First-principles data

According to HSE06 hybrid DFT, Bi substituting for V in VCo3 [Pm-3m] (1 in 8) has a D(E) averaged from about 0.4 eV below to about 0.4 eV above E_F of 0.323 states/eV per atom. According to MS-B86bl, chromium-site iron in V3Cr [P4/mmm] (on 1 of 8 sublattice sites) has a D(E) averaged from about 0.4 eV below to about 0.4 eV above E_F of 1.300 states/eV per atom. At the DFT (PBEsol) level, Fe12CoGe3 [Pm-3m] shows a D(E) averaged from about 0.4 eV below to about 0.4 eV above E_F of 1.035 states/eV per atom, a spin polarisation of the electronic states near the Fermi level of -15.27 % and a maximum spin magnetic moment on a single atom of 2.486 Bohr magnetons. At the HSE06 hybrid DFT level, Sr8In2P [P-1] shows a D(E) averaged from about 0.4 eV below to about 0.4 eV above E_F of 0.657 states/eV per atom. At the r2SCAN meta-GGA level, a neutral platinum-on-zinc antisite defect (site 1 of 5) in Sr2PtZn7 [P-4m2] (30 atoms per supercell) shows a D(E) averaged from about 0.4 eV below to about 0.4 eV above E_F of 0.424 states/eV per atom. At the SOGGA level, nickel-site cobalt (8-fold site) in Hf2IrNi3Si4 [P-4m2] (on 1 of 12 sublattice sites) shows a D(E) averaged from about 0.4 eV below to about 0.4 eV above E_F of 0.327 states/eV per atom. At the HSE06 hybrid DFT level, NpIr2 [Fd-3m] shows a D(E) averaged from about 0.4 eV below to about 0.4 eV above E_F of 0.663 states/eV per atom, a spin polarisation of the electronic states near the Fermi level of 39.59 % and a maximum spin magnetic moment on a single atom of 3.693 Bohr magnetons. Experiment gives NpIr2 (Fd-3m) an ordered moment of 0.6 μB (cubic Laves phase (MgCu2 type), for Np, neutron diffraction or Mössbauer). At the r2SCAN meta-GGA level, a neutral rhodium vacancy defect in Mg2TiRh4In [P4/mmm] (32 atoms per supercell) shows a D(E) averaged from about 0.4 eV below to about 0.4 eV above E_F of 0.287 states/eV per atom. According to r2SCAN meta-GGA, a neutral Mg vacancy in Mg2Ni3B [R-3m] (24-atom cell) has a D(E) averaged from about 0.4 eV below to about 0.4 eV above E_F of 0.516 states/eV per atom. According to mBEEF, Ca4MgIn3 [R-3m] has a D(E) averaged from about 0.4 eV below to about 0.4 eV above E_F of 0.488 states/eV per atom. At the BEEF-vdW level, ordered YbSb2O4Br0.5Cl0.5 [I4/mmm] shows a D(E) averaged from about 0.4 eV below to about 0.4 eV above E_F of 0.317 states/eV per atom. At the HISS level, a neutral gallium interstitial in Sr2Au3Ga6 [P31m] (33 atoms per supercell) shows a D(E) averaged from about 0.4 eV below to about 0.4 eV above E_F of 0.306 states/eV per atom. At the HSE06 hybrid DFT level, Cu3SbTe2Se2 [C2] shows a D(E) averaged from about 0.4 eV below to about 0.4 eV above E_F of 0.164 states/eV per atom. At the DFT-LDA level, germanium-site palladium in dinickel germanide [P6_3/mmc] (on 1 of 12 sublattice sites) shows a D(E) averaged from about 0.4 eV below to about 0.4 eV above E_F of 0.625 states/eV per atom. At the DFT (PBEsol) level, carbon-site nitrogen (site 1 of 3) in GeSi12C3 [Cm] (on 1 of 6 sublattice sites) (remark: doubtful: the cells may differ in a second way, such as a distortion that only some of them made, so their differences needn't come from the stated change) shows a D(E) averaged from about 0.4 eV below to about 0.4 eV above E_F of 0.126 states/eV per atom. At the r2SCAN+SOC level, a neutral platinum vacancy defect (site 4 of 5) in Pt12AgZn3 [P4/mmm] (32 atoms per supercell) shows a D(E) averaged from about 0.4 eV below to about 0.4 eV above E_F of 0.735 states/eV per atom.